Computed values

We ran HSE06 on ordered Cs₀.₅K₀.₅TlPb (#99) and found that its calculated E_g is 0.00 eV. When Mg4Sc6HfZr (I4/mmm) (+2% biaxial strain in the (001) plane) is calculated with HISS, the calculated E_g is 0.00 eV. We ran LDA on Ni₁₂AlP₃ (#123) and found that its calculated E_g is 0.00 eV. When silicon disulfide (#20) is calculated with r2SCAN, the calculated E_g is 3.05 eV. We ran r2SCAN on Hf6C3N (C2) and found that its calculated E_g is 0.00 eV. We ran HSE06 on Y2BiO2 (I4/mmm) (+3.6% uniaxial strain along [100], other dimensions held) and found that its calculated E_g is 0.00 eV. Measurements on unstrained Y2BiO2 (I4/mmm) find a band gap of 0 eV (a metal, no gap). When double perovskite LiLa₂RuO₆ ([100] axis strained uniaxially by +2%) is calculated with r2SCAN, the calculated E_g is 1.00 eV. When IrRu₆ (#166) is calculated with r2SCAN, the calculated E_g is 0.00 eV. We ran HSE06 on La₂Fe₂CoPtB₄ (#21) (+1.5% strain along [001], no Poisson relaxation) and found that its calculated E_g is 0.00 eV. When MgZn₃Hg₂Te₆ (#5) is calculated with PBEsol, the calculated E_g is 0.62 eV. We ran MS0 on ordered Ga₀.₆₂₅Al₀.₃₇₅As (#160) (R3m-ordered, unlike-pair fraction 12%) and found that its calculated E_g is 1.17 eV. We ran TASK on C10H14O4Pt (P-1) (at 1.5 GPa) and found that its calculated E_g is 2.86 eV. When AlAsS₂ (#13) (at 3 GPa) is calculated with vdW-DF3-opt2, the calculated E_g is 0.00 eV. When Pt2Ni2GeSi3 (Pm) is calculated with LDA, the calculated E_g is 0.00 eV. When Sc₂CF₂ (#166) (sheared by +1.5% between the [11-20] and [0001] axes) is calculated with HSE06+D3(BJ), the calculated E_g is 1.83 eV. We ran rVV10 on Zr4Ti4ZnAg3 (I4mm) and found that its calculated E_g is 0.00 eV.